Calculated properties

* MgMnN2 (I-42d, tetragonal): MACE-MPA-0 (machine-learned potential) volume 11.7 Å3/atom
* Ga2AsI (Cm, monoclinic), freestanding sheet, layer count 1: LDA (remark: doubtful: it includes the strain energy of another functional's geometry) ΔH_f -0.22 eV/atom
* Ge2NBr (Pmn21), sheet, 1 layer: r²SCAN valence band maximum below the vacuum level 5.71 eV
* alpha-iron(111) surface, d_slab = 7.3 Å: PW91 magnetization M 2.65 μB per atom
* TaNbP2 (Pmm2): PET-OMAD-S (machine-learned potential) K_0 189 GPa
* Hf2ZrC3(10-10) surface (P-3m1, trigonal), d_slab = 8.5 Å: PBEsol avg. NN distance r_NN 2.187 Å, distance between the top and bottom atomic planes of the slab 7.158 Å, min. internuclear distance 2.124 Å
* SnPtTeSSe2, neutral Se-on-Pt antisite in a sheet, 36-atom cell: HSE06 (remark: doubtful) valence band maximum below the vacuum level 5.98 eV
* Ti2PtZn(110) surface (P4mm, tetragonal), d_slab = 6.8 Å: PBE avg. NN distance r_NN 2.635 Å, distance between the top and bottom atomic planes of the slab 5.019 Å, min. internuclear distance 2.561 Å
* B2 ruthenium monosilicide(110) surface, d_slab = 8.2 Å: PET-OMAD-S (machine-learned potential) surface formation energy 1.80 J/m²
* In2PSb(11-20) surface (R3m, rhombohedral), d_slab = 8.8 Å: MACE-MPA-0 (machine-learned potential) surface formation energy 0.37 J/m²
* HfTa2NbC4 (I4/mmm, tetragonal), neutral Hf vacancy defect, cell size N_atoms = 32: PBEsol average outward displacement of the defect's nearest neighbors 0.003 Å, maximum displacement of a host atom from its unrelaxed position 0.086 Å
* Ge6Si (C2/m, monoclinic), neutral Ge vacancy defect (site 5 of 6), cell size N_atoms = 42: PBEsol (remark: doubtful) net magnetic moment of the simulation cell (spin only) 0.078 μB